First-principles data

We ran GGA-PBE on Mg2CuZnO4 (P4mm) and found that its net magnetic moment μ is 0.1 μ_B/atom.